Task: estimate the r²SCAN+rVV10 result for AlTcSi (space group I4mm).
Answer: mass density 6.38 g/cm3 and energy of cohesion 5.74 eV atom⁻¹

Q: What does r²SCAN give for Co2Fe5 (space group R-3m)?
A: The mass density is 8.19 g/cm3, the energy relative to competing phases is -2 meV/atom, the energy of cohesion is 4.83 eV atom⁻¹ and the density of states at the Fermi energy is 0.29 per eV per atom.

Q: What does r²SCAN give for BaSb2O7B2 (space group Pnma)?
A: The mass density is 4.56 g/cm3, the energy relative to competing phases is 33 meV/atom and the energy of cohesion is 5.53 eV atom⁻¹.

Q: What does r²SCAN give for 2H delafossite AlAgO2?
A: The mass density is 6.29 g/cm3, the energy relative to competing phases is -59 meV/atom and the energy of cohesion is 5.22 eV atom⁻¹.

Task: estimate the r²SCAN+rVV10 result for Ca2CN2F2 (space group P-3m1).
Answer: mass density 2.69 g/cm3, energy relative to competing phases 11 meV/atom and energy of cohesion 5.79 eV atom⁻¹

Task: estimate the r²SCAN+U result for Mo2WO6 (space group P42/mnm).
Answer: mass density 7.33 g/cm3 and energy relative to competing phases -13 meV/atom

Q: What does r²SCAN+rVV10 give for Na4PbBi3 (space group Pmma)?
A: The mass density is 6.92 g/cm3, the energy relative to competing phases is 26 meV/atom, the energy of cohesion is 2.25 eV atom⁻¹ and the density of states at the Fermi energy is 0.33 per eV per atom.

Task: estimate the r²SCAN+rVV10 result for Zn3Sr2Si (space group Fmmm).
Answer: mass density 4.60 g/cm3, energy relative to competing phases 37 meV/atom, energy of cohesion 2.63 eV atom⁻¹ and density of states at the Fermi energy 0.41 per eV per atom

Q: What does r²SCAN give for Mg2ZnTe3 (space group Cmc21)?
A: The mass density is 4.29 g/cm3, the energy relative to competing phases is 12 meV/atom and the energy of cohesion is 2.84 eV atom⁻¹.

Q: What does r²SCAN+rVV10 give for Cd2Ge2AsP3 (space group C2)?
A: The mass density is 4.89 g/cm3, the energy relative to competing phases is 3 meV/atom and the energy of cohesion is 3.21 eV atom⁻¹.

Task: estimate the r²SCAN result for Sr6CdHfB6O18 (space group R-3).
Answer: mass density 4.83 g/cm3, energy relative to competing phases -2 meV/atom and energy of cohesion 6.33 eV atom⁻¹

Q: What does r²SCAN give for ZrHfC (space group C2/m)?
A: The mass density is 9.27 g/cm3, the energy relative to competing phases is 41 meV/atom, the energy of cohesion is 7.28 eV atom⁻¹ and the density of states at the Fermi energy is 0.58 per eV per atom.

Q: What does r²SCAN+U give for V2MgO5 (space group Cmcm)?
A: The mass density is 3.39 g/cm3.

As measured, TiO5S (phase not stated) has a density of 2.96 g/cm³.
Task: estimate the r²SCAN result for TiO5S (space group Pna21).
Answer: mass density 2.85 g/cm3, energy relative to competing phases -36 meV/atom and energy of cohesion 5.34 eV atom⁻¹

Task: estimate the r²SCAN result for AlSiP3 (space group Pnma).
Answer: mass density 2.76 g/cm3, energy relative to competing phases 12 meV/atom and energy of cohesion 4.06 eV atom⁻¹

Task: estimate the r²SCAN result for VHfSi (space group P4/nmm).
Answer: mass density 9.00 g/cm3, energy relative to competing phases -85 meV/atom, energy of cohesion 6.02 eV atom⁻¹ and density of states at the Fermi energy 0.39 per eV per atom

Task: estimate the r²SCAN result for SnCuCa (space group Imm2).
Answer: mass density 5.56 g/cm3, energy relative to competing phases 4 meV/atom, energy of cohesion 3.58 eV atom⁻¹ and density of states at the Fermi energy 0.34 per eV per atom

Q: What does r²SCAN+rVV10 give for CuSe3Br (space group Pmna)?
A: The mass density is 5.08 g/cm3, the energy relative to competing phases is 13 meV/atom and the energy of cohesion is 2.92 eV atom⁻¹.

Q: What does r²SCAN give for BaGe3 (space group P63/mmc)?
A: The mass density is 5.66 g/cm3, the energy relative to competing phases is 83 meV/atom, the energy of cohesion is 3.81 eV atom⁻¹ and the density of states at the Fermi energy is 0.34 per eV per atom.

Q: What does r²SCAN give for MnRbO2 (space group P-1)?
A: The mass density is 4.20 g/cm3, the energy relative to competing phases is -59 meV/atom and the energy of cohesion is 4.38 eV atom⁻¹.

Q: What does r²SCAN give for Ni2SrAs2 (space group I4/mmm)?
A: The mass density is 6.50 g/cm3, the energy relative to competing phases is -10 meV/atom, the energy of cohesion is 4.09 eV atom⁻¹ and the density of states at the Fermi energy is 0.63 per eV per atom.

Task: estimate the r²SCAN result for ZnMg8N6 (space group P63/mcm).
Answer: mass density 3.07 g/cm3, energy relative to competing phases 51 meV/atom and energy of cohesion 3.71 eV atom⁻¹

Task: estimate the r²SCAN result for V2TaC (space group Cmcm).
Answer: mass density 9.71 g/cm3, energy relative to competing phases 92 meV/atom, energy of cohesion 6.63 eV atom⁻¹ and density of states at the Fermi energy 0.56 per eV per atom

Task: estimate the r²SCAN+rVV10 result for Sc2BiO (space group P4/nmm).
Answer: mass density 7.05 g/cm3, energy relative to competing phases 41 meV/atom, energy of cohesion 5.51 eV atom⁻¹ and density of states at the Fermi energy 0.45 per eV per atom